Calculations on the gas-phase dissociative electron attachment e⁻ + MoMeF5 → MoF5⁻ + CH3 with PBE0-D3(BJ)//ωB97X-D3(BJ) (remark: not checked against measurements) yield a 0 K thermochemical threshold energy of -2.14 eV.